Computed values

1. CaScCuSe₃ [P2₁/m]: PBEsol (remark: doubtful: the gap is so narrow that the bands may be inverted) harmonic mean of the directional hole effective masses 0.542 m0